First-principles data

| Compound | Symmetry | System | Method | Result |
|---|---|---|---|---|
| Y2SeS2 | Immm | (011) surface | r2SCAN | ionization energy 6.22 eV |
| triclinic P4O7Se | P-1 | - | G0W0 with spin-orbit coupling | calculated bandgap energy 6.22 eV |